SCAN+rVV10 gives a sheet of ZrSe2I2 an IP of 6.10 eV.
HSE06 predicts that neutral Sn on the Ti site in a sheet of zirconium titanium tin sulfide ZrTiSnS6 (36-atom cell) has an IP of 7.07 eV.
PBEsol gives a (11-20)-oriented Ga4BP4Sb surface (R3m) (3.8 Å film) an IP of 5.32 eV.
HSE06 gives the (11-20) face of cesium lithium zirconium fluoride CsLiZrF6 (P312) (8.2 Å film) an IP of 8.46 eV.
r²SCAN+D3(BJ) gives a sheet of SnHgSe2 (R3m) (2 layers) (remark: doubtful) an IP of 4.24 eV.
HISS gives the (010) face of rubidium potassium selenide RbKSe5 (Cm) (8.4 Å film) an IP of 4.88 eV.
r²SCAN+rVV10 predicts that the (110) surface of Pb2SSe (I41/amd) (8.5 Å film) has an IP of 4.76 eV.
PBEsol predicts that the (010) surface of La3NPSb (P21/m) (12.9 Å film) has an IP of 3.06 eV.
PBEsol predicts that a (110)-oriented antifluorite lithium sulphide surface (8.0 Å film) has an IP of 5.37 eV.
HISS+SOC predicts that the (11-20) surface of KIrS2 (R3m) (16.6 Å film) has an IP of 4.10 eV.
TASK predicts that a sheet of CuC2NH2Br (P-1) (2 layers) has an IP of 4.37 eV.
PBEsol predicts that the (11-20) surface of Cd3Hg2STe4 (R3m) (6.8 Å film) has an IP of 5.20 eV.